{"compound": "NbZrHf2N4", "space_group": "#25", "method": "DFT-PBEsol", "DOS near E_F (about ±0.4 eV) [states/eV per atom]": 0.332}
{"compound": "Sr2Pt4Ga3Sn", "space_group": "P-4m2", "system": "Cd substituting for Sn, 1 in 4", "method": "DFT-r2SCAN", "DOS near E_F (about ±0.4 eV) [states/eV per atom]": 0.457}
{"compound": "Ni2W(1 1 0)", "space_group": "#71", "system": "d_slab = 8.5 Å", "method": "HISS", "DOS near E_F (about ±0.2 eV) [states/eV per atom]": 0.395}
{"compound": "Al5PtRh4(1 1 0)", "space_group": "#123", "system": "d_slab = 6.2 Å", "method": "DFT-r2SCAN", "DOS near E_F (about ±0.2 eV) [states/eV per atom]": 0.414}
{"compound": "Cs2Ca2PAs", "space_group": "P4mm", "system": "neutral Cs vacancy (next to 4 As, 4 Ca, 4 Cs and 2 P), 48-atom cell, from the pure elements", "method": "DFT-PBEsol", "defect formation energy [eV]": 1.96}
{"compound": "VMo4Si10", "space_group": "I4/mmm", "system": "Sb substituting for Si (site 5 of 5), 10% Sb", "method": "DFT-r2SCAN", "DOS near E_F (about ±0.4 eV) [states/eV per atom]": 0.164}
{"compound": "ScY4P5", "space_group": "#87", "system": "neutral vacancy on the P sublattice (VP) (next to 2 Sc and 4 Y), supercell size: 30 atoms, reference: pure elements", "method": "DFT-PBEsol", "defect formation energy [eV]": 2.85}
{"compound": "Au3AgHf", "space_group": "#38", "method": "DFT-PBEsol", "remark": "doubtful: it relaxed to a cell whose proportions differ from the given one's by over 8%", "DOS near E_F (about ±0.4 eV) [states/eV per atom]": 0.434, "alloy formation enthalpy from the I4/mmm parent compounds HfAu4 and HfAg4 [meV atom⁻¹]": -23.65}
{"compound": "ZnMg2Ba3", "space_group": "#123", "system": "Cd-on-Zn substitution (CdZn), substitution level 1/4", "method": "M11-L", "DOS near E_F (about ±0.4 eV) [states/eV per atom]": 1.154}
{"compound": "Ga4In2As5Sb", "space_group": "#5", "method": "DFT-HSE06", "computed max. energy gap near E_F [eV]": 0.741, "computed gap between the highest occupied and lowest unoccupied levels [eV]": 0.741}
{"compound": "CoO8Cl2", "space_group": "#148", "system": "freestanding sheet, 1 monolayer", "method": "DFT-r2SCAN", "remark": "doubtful: it includes the strain energy of another functional's geometry", "formation energy [eV atom⁻¹]": -0.15}
{"compound": "AgNi2Co3", "space_group": "#187", "method": "DFT-PBEsol", "remark": "without LO-TO splitting", "highest-frequency Γ mode without LO–TO splitting [1/cm]": 295}